First-principles data

Formula, Case, Method, Remark, Result
chlorine-terminated Si(110) surface, "reaction GeH4(g) + Cl* → H* + GeH3Cl(g) (exchange with a surface group; the two bonds swap partners) at a surface Si atom, 1.25 nm² cell", transition-state theory on ωB97M-V//r²SCAN+rVV10, not checked against measurements; includes the strain of a crowded layer, "log10 of the rate of crossing the barrier in s⁻¹ (from the gas at 1 Torr, per free site, 400 °C) -15.0; log10 of the rate of crossing the barrier in s⁻¹ (from the gas at 1 Torr, per free site, 600 °C) -10.9; log10 of the rate of crossing the barrier in s⁻¹ (from the gas at 1 Torr, per free site, 800 °C) -8.3; log10 of the rate of crossing the barrier in s⁻¹ (from the gas at 1 Torr, per free site, 1000 °C) -6.5; log10 of the rate constant of crossing the barrier in s⁻¹ (from the adsorbed state, 400 °C) -7.6"
α-cristobalite SiO2(101) with 4.9 single silanols per nm², "etch step (*O)3SiF + SF4(g) → (*O)2SiF2 + *OSF3 (SF4 breaking the Si-O back bond), 1.63 nm² cell", transition-state theory on r²SCAN+rVV10, this method missed its lab check on barriers, "log10 of the rate of crossing the barrier in s⁻¹ (from the gas at 1 Torr, per free site, 25 °C) -12.0; log10 of the rate of crossing the barrier in s⁻¹ (from the gas at 1 Torr, per free site, 250 °C) -6.7; log10 of the rate of crossing the barrier in s⁻¹ (from the gas at 1 Torr, per free site, 600 °C) -3.6; log10 of the rate constant of crossing the barrier in s⁻¹ (from the adsorbed state, 25 °C) -9.8; log10 of the rate constant of crossing the barrier in s⁻¹ (from the adsorbed state, 250 °C) -0.6; log10 of the rate constant of crossing the barrier in s⁻¹ (from the adsorbed state, 600 °C) 4.3"